ZrIrSn in P-62m, r2SCAN structure by DFT (PBEsol) => ballistic conductance per area (across the (0001) plane) 0.359 ×10¹⁵ S/m², ballistic conductance per area (across the (10-10) plane) 0.0446 ×10¹⁵ S/m², ballistic conductance per area (across the (11-20) plane) 0.0453 ×10¹⁵ S/m², ballistic conductance per area (across the (10-11) plane) 0.310 ×10¹⁵ S/m²
β-Si3N4(0001) with 6.0 NH2 and 6.0 NH per nm², band of the bend of NH bonded to two Si (the higher in wavenumber of 2 such; one mode per cell) at the reacting site before the step N-H* + SiMe2(NMe2)2 → N-SiMe(NMe2)2* + CH4, 1.5 nm² cell by rev-vdW-DF2 (remark: such values missed their lab check in r2SCAN+rVV10) => harmonic wavenumber 1188 cm-1